r2SCAN meta-GGA run on barium copper scandium oxide Ba4Cu3ScO9 (Pm-3n), at 300 K finished: frequency below which heat is carried in 100 nm grains (50%) = 65 cm-1, frequency below which heat is carried in 100 nm grains (90%) = 177 cm-1